compound	case	functional	remark	result
O* on Ru(10-15) at an acac* precoverage of 1.8 nm⁻²	1.69 nm² cell, acac: acetylacetonate	r²SCAN+rVV10//rev-vdW-DF2	the same calculation in rev-vdW-DF2 missed its lab check on clean surfaces	energy of formation from H2O(g) and H2(g) -1.13 eV
C2H5(ads) on Rh(111) precovered with cyclopentadienyl (Cp) groups at 1.9 per nm²	surface cell area 1.57 nm²	RPBE//rev-vdW-DF2	the same calculation in rev-vdW-DF2 missed its lab check on clean surfaces	energy of formation from CH4(g) and H2(g) 1.83 eV
CH3O on Ir(211) with 9.1 preadsorbed CO per nm²	surface cell area 1.09 nm²	r²SCAN+rVV10//rev-vdW-DF2	the same calculation in rev-vdW-DF2 missed its lab check on clean surfaces	ΔE_form with CH4, H2O and H2 gases as the energy reference 1.40 eV; adsorption energy relative to that on the clean surface (positive = destabilized) 1.19 eV